Within WC, rock-salt zirconium monocarbide is found to have a density of states within about 0.4 eV of the Fermi level of 0.159 states/eV per atom.
hexagonal beryllium (Be) in P6_3/mmc was studied in PW91 (remark: doubtful), where its density of states within about 0.4 eV of the Fermi level equals 0.054 states/eV per atom.
Within WC, body-centered cubic sodium (initial space group I-43d) is found to have a density of states within about 0.4 eV of the Fermi level of 0.458 states/eV per atom.
cubic V3W intermetallic in Fm-3m was studied in PW91, where its density of states within about 0.4 eV of the Fermi level equals 1.310 states/eV per atom and its energy of mixing from V and W in the Im-3m structure equals -44.11 meV/atom.
AlB2-type hafnium diboride in P6/mmm was studied in DFT-PBE, where its density of states within about 0.4 eV of the Fermi level equals 0.089 states/eV per atom.
Within DFT-PBEsol, B1 lanthanum antimonide is found to have a density of states within about 0.4 eV of the Fermi level of 0.192 states/eV per atom, a shear modulus (Hill average) of 31.50 GPa, a Young's modulus (Hill average) of 79.93 GPa, an elastic constant C11 of 145.2 GPa, an elastic constant C12 of 13.86 GPa and an elastic constant C44 of 18.31 GPa.
body-centered cubic tantalum metal was studied in DFT-r2SCAN, where its density of states within about 0.4 eV of the Fermi level equals 1.298 states/eV per atom.
pyrite-type osmium disulfide was studied in WC (remark: doubtful), where its density of states within about 0.4 eV of the Fermi level equals 0.058 states/eV per atom.
B2 AuY in Pm-3m was studied in DFT-PBEsol, where its density of states within about 0.4 eV of the Fermi level equals 0.671 states/eV per atom, its shear modulus (Hill average) equals 35.74 GPa, its Young's modulus (Hill average) equals 95.43 GPa, its highest zone-centre vibration of the computed cell equals 145.1 cm⁻¹, its Poisson's ratio (Hill average) equals 0.335 and its longitudinal speed of sound in a polycrystal equals 3.681 km/s.
Within DFT (LDA), tetragonal Al2Ir intermetallic in P4/mmm is found to have a density of states within about 0.4 eV of the Fermi level of 0.318 states/eV per atom.
HfAl3B8 in P6/mmm was studied in DFT-PBEsol, where its density of states within about 0.4 eV of the Fermi level equals 0.156 states/eV per atom, its shear modulus (Hill average) equals 121.2 GPa, its Young's modulus (Hill average) equals 304.9 GPa, its elastic constant C11 equals 483.6 GPa, its elastic constant C12 equals 172.0 GPa and its elastic constant C13 equals 51.73 GPa.
Hf3AlB8 in P6/mmm was studied in optB88-vdW, where its density of states within about 0.4 eV of the Fermi level equals 0.140 states/eV per atom.
cubic RuRh3 intermetallic in Pm-3m was studied in SCAN, where its density of states within about 0.4 eV of the Fermi level equals 1.146 states/eV per atom and its energy of mixing from Rh and Ru in the Fm-3m structure equals 13.85 meV/atom.
Within DFT-PBE, cubic OTe3Zn4 in P-43m (remark: doubtful) is found to have a density of states within about 0.4 eV of the Fermi level of 0.142 states/eV per atom.
cubic Fe3Ag intermetallic in Pm-3m was studied in DFT-PBE, where its density of states within about 0.4 eV of the Fermi level equals 0.969 states/eV per atom, its spin polarisation near the Fermi level equals -50.70 % and its largest spin moment on one atom equals 2.542 μB.
B2 osmium monosilicide was studied in DFT (LDA), where its density of states within about 0.4 eV of the Fermi level equals 0.162 states/eV per atom.
Within WC, fcc Ca in Fm-3m is found to have a density of states within about 0.4 eV of the Fermi level of 1.163 states/eV per atom.
Within DFT-r2SCAN, tetragonal AsIn2N in P-4m2 (remark: doubtful) is found to have a density of states within about 0.4 eV of the Fermi level of 0.100 states/eV per atom.
tetragonal Al3In intermetallic in I4/mmm was studied in DFT-PBE, where its density of states within about 0.4 eV of the Fermi level equals 0.426 states/eV per atom.
trigonal Be2ZnCu3 intermetallic in P-3m1 was studied in LAK, where its density of states within about 0.4 eV of the Fermi level equals 0.227 states/eV per atom.
In in Im-3m was studied in DFT (LDA), where its density of states within about 0.4 eV of the Fermi level equals 0.482 states/eV per atom.
Within DFT-PBEsol, CsCl-type RuSi in Pm-3m is found to have a density of states within about 0.4 eV of the Fermi level of 0.141 states/eV per atom, a Drude plasma energy (mean over directions) of 5.716 eV and a resistivity times mean free path, ρλ (mean over directions) of 17.29 10⁻¹⁶ Ω m².
Within DFT (LDA), orthorhombic HfBe intermetallic in Cmmm is found to have a density of states within about 0.4 eV of the Fermi level of 0.324 states/eV per atom.
Within DFT (LDA), L10 titanium aluminide (superlattice, 1/1 stacking) is found to have a density of states within about 0.4 eV of the Fermi level of 0.884 states/eV per atom, a Drude plasma energy (mean over directions) of 4.916 eV, a Drude plasma energy (in the basal plane) of 5.087 eV, a Drude plasma energy (along c) of 4.555 eV, a resistivity times mean free path, ρλ (mean over directions) of 8.601 10⁻¹⁶ Ω m² and a resistivity times mean free path, ρλ (in the basal plane) of 7.997 10⁻¹⁶ Ω m².